Calculated properties

crystal & system & method & remark & result \\
\hline
a-InGaZnO (In:Ga:Zn = 1:3:6) & O atom (bonded to 4 Zn; to 5 Zn without the defect; 2.79 Å from the defect) at an O vacancy (charge +2; the missing O was bonded to 1 Ga and 3 Zn; nearest metals Zn at 2.0 Å, Zn at 2.1 Å, Zn at 2.1 Å, Ga at 2.5 Å and Zn at 3.2 Å) & r2SCAN meta-GGA & such values missed their lab check; a learned potential made the glass & quadrupole coupling C_Q of ¹⁷O 3.33 MHz; field-gradient asymmetry η 0.81 \\
amorphous Ga-Zn oxide (Ga:Zn = 5:1) & O atom (bonded to 2 Ga and 1 Zn; 3.29 Å from the defect) at interstitial H (charge -1; as a hydroxyl; nearest metals Ga at 2.5 Å, Ga at 2.8 Å, Ga at 2.8 Å, Ga at 2.8 Å and Zn at 3.2 Å) & HSE06 on r2SCAN geometries & such values missed their lab check; a learned potential made the glass; metals trap two of the electrons & quadrupole coupling C_Q of ¹⁷O 5.99 MHz \\